Calculated properties

Compound & Symmetry & Method & Result & expt. \\
\hline
Cs5SnAs2P & P21/c & HSE06 hybrid DFT & theoretical minimum direct band gap 1.36 eV; bandgap calculated with spin–orbit coupling (SOC) 1.15 eV & - \\
rhombohedral AgCr(SeO3)2 & #148 & HSE06 hybrid DFT & theoretical minimum direct band gap 3.52 eV & - \\
Ba2AgP & Fm-3m & HSE06 hybrid DFT & theoretical minimum direct band gap 0.93 eV; ρ 5.47 g/cm3 & - \\
monoclinic YS2 (yttrium disulfide) & #12 & HSE06 hybrid DFT & theoretical minimum direct band gap 3.13 eV; bandgap calculated with spin–orbit coupling (SOC) 2.85 eV & - \\
tetragonal Cu2AuVSe4 (copper gold vanadium selenide) & #112 & HSE06 hybrid DFT & theoretical minimum direct band gap 1.68 eV & - \\
Ag2GaAlTe4 & I-42m & HSE06 hybrid DFT & theoretical minimum direct band gap 0.96 eV & - \\
triclinic K2CdSnTeSeS2 & #1 & r2SCANh & theoretical minimum direct band gap 2.70 eV; bandgap calculated with spin–orbit coupling (SOC) 2.55 eV; ρ 4.13 g/cm3; decomposition energy ΔE_d (compound minus competing phases) 19 meV/atom & - \\
monoclinic Sb3Se2 & #12 & HSE06 hybrid DFT & theoretical minimum direct band gap 0.54 eV & - \\
trigonal Cs2NaSn3Sb3 (cesium sodium tin antimonide) & #156 & HSE06 hybrid DFT & theoretical minimum direct band gap 0.64 eV & - \\
RuIr2ZnGa2Ge2 & Pnna & HSE06 hybrid DFT & theoretical minimum direct band gap 0.54 eV & - \\
hexagonal LiBeSb (lithium beryllium antimonide) & #186 & HSE06 hybrid DFT & theoretical minimum direct band gap 2.14 eV; bandgap calculated with spin–orbit coupling (SOC) 1.29 eV & - \\
trigonal InTeBr & #156 & HSE06 hybrid DFT & theoretical minimum direct band gap 2.32 eV; bandgap calculated with spin–orbit coupling (SOC) 2.01 eV & - \\
tetragonal Sn2Ge (tin germanide) & #138 & HSE06 hybrid DFT & theoretical minimum direct band gap 1.00 eV & - \\
monoclinic Bi8TiF6 (bismuth titanium fluoride) & #11 & HSE06 hybrid DFT & theoretical minimum direct band gap 1.53 eV & - \\
orthorhombic P2O5 (phosphoric anhydride) & #43 & HSE06 hybrid DFT & theoretical minimum direct band gap 7.67 eV; ρ 2.56 g/cm3; decomposition energy ΔE_d (compound minus competing phases) -224 meV/atom & density = 2.72 g/cm³ (O-form, orthorhombic) \\
cubic Gd3YO6 (gadolinium yttrium oxide) & #206 & HSE06 hybrid DFT & theoretical minimum direct band gap 5.32 eV; bandgap calculated with spin–orbit coupling (SOC) 5.25 eV & - \\
Gd2HfO5 & Cmcm & HSE06 hybrid DFT & theoretical minimum direct band gap 5.59 eV; bandgap calculated with spin–orbit coupling (SOC) 5.41 eV & - \\
Sr3Cu2O6 & Cmmm & HSE06+D3 & theoretical minimum direct band gap 2.15 eV; bandgap calculated with spin–orbit coupling (SOC) 1.79 eV; ρ 5.27 g/cm3; decomposition energy ΔE_d (compound minus competing phases) 70 meV/atom & - \\
KInSb4 & Fdd2 & HSE06 hybrid DFT & theoretical minimum direct band gap 0.90 eV & - \\
ZnMnS2 & Pna21 & HSE06 hybrid DFT & theoretical minimum direct band gap 3.67 eV; ρ 3.63 g/cm3; decomposition energy ΔE_d (compound minus competing phases) 7 meV/atom & - \\
rhombohedral LuCuO2 (lutetium copper oxide) & #166 & HSE06 hybrid DFT & theoretical minimum direct band gap 4.08 eV & - \\
monoclinic Ag2In2Mo9S11 (silver indium molybdenum sulfide) & #15 & HSE06 hybrid DFT & theoretical minimum direct band gap 1.28 eV; ρ 5.82 g/cm3; decomposition energy ΔE_d (compound minus competing phases) 15 meV/atom & - \\
rhombohedral Li2Mg3Ge2Te6 & #166 & HSE06 hybrid DFT & theoretical minimum direct band gap 1.93 eV; bandgap calculated with spin–orbit coupling (SOC) 1.45 eV & - \\
Tl2In4Ga4Te19 & P-4 & HSE06 hybrid DFT & theoretical minimum direct band gap 1.56 eV & - \\
monoclinic tungstia & #14 & r2SCAN+U & theoretical minimum direct band gap 2.19 eV & smallest direct gap = 3.5 eV (direct optical gap, photoelectrochemical) \\
NaBiO2 & C2/c & HSE06 hybrid DFT & theoretical minimum direct band gap 2.00 eV & - \\
cubic Ag3Sn5P6 (silver tin phosphide) & #217 & HSE06 hybrid DFT & theoretical minimum direct band gap 1.00 eV & - \\
monoclinic CsSbTe4 & #15 & HSE06 hybrid DFT & theoretical minimum direct band gap 1.04 eV; bandgap calculated with spin–orbit coupling (SOC) 0.95 eV & - \\
ZrTi3O8 & I-42d & HSE06+D3 & theoretical minimum direct band gap 3.94 eV; ρ 4.26 g/cm3; decomposition energy ΔE_d (compound minus competing phases) 43 meV/atom & - \\
CrB4O6N & P63mc & r2SCAN+U & theoretical minimum direct band gap 3.44 eV & - \\
triclinic Y16O21N2 & #1 & HSE06 hybrid DFT & theoretical minimum direct band gap 3.21 eV; ρ 4.94 g/cm3; decomposition energy ΔE_d (compound minus competing phases) 76 meV/atom & - \\
monoclinic Cs3SrSiS4Br & #14 & HSE06 hybrid DFT & theoretical minimum direct band gap 4.01 eV; bandgap calculated with spin–orbit coupling (SOC) 3.98 eV & - \\